Calculated properties

r²SCAN+rVV10 predicts that a freestanding (001)-oriented HfO2 thin film 6 cation layers thick, cut from the ferroelectric orthorhombic Pca2_1 phase (polar axis c, 1×2 cell, with 2 × (OH⁻ added on the positive face and H⁺ added on the negative face), doped with 1 Ta for Hf and 1 N for O per 52 Å² cell, dopants in the outermost cation layer at the polarization's positive face) (remark: this method missed its lab check; includes a lasting rearrangement of the host) has a segregation energy from the film's middle (negative if favorable) of -1.24 eV per Ta.